Compound  System  Functional  Remark  Result
anatase TiO$_{2}$ co-doped with 1 Al and 1 V on Ti sites per 16 formula units  most stable of the configurations tested, unstressed, P1 space group  r2SCAN+rVV10  not checked against measurements  relative contribution of O orbitals to the VB edge 0.96; V weight at the conduction band minimum (CBM) 0.58; Ti weight at the conduction band minimum (CBM) 0.28; O weight at the conduction band minimum (CBM) 0.14
InGaZnO$_{4}$ (amorphous, low density, 5.53 g/cm³)  H atom (neighbours Zn at 1.78 Å (which has 4 O), Zn at 1.80 Å (4 O); nearest O at 2.46 and 2.51 Å) with the most spin in its sphere at interstitial H (charge 0; as H on metal; nearest metals Zn at 1.8 Å, Zn at 1.8 Å, Zn at 2.5 Å, Zn at 2.6 Å and Ga at 2.8 Å)  r2SCAN meta-GGA  a learned potential made the glass; the structure isn't a minimum in HSE06; this form is never the stable one in HSE06  A$_{iso}$(¹H) 746 MHz; principal value of A(¹H) with the smallest magnitude 745 MHz; middle eigenvalue of the ¹H hyperfine matrix (ordered by magnitude) 747 MHz; principal value of A(¹H) with the largest magnitude 748 MHz